PBE gives the (10-10) surface of CdMnTe2 in P-3m1 (3.7 Å film) (remark: not the ground state) a surface energy of 0.30 J/m².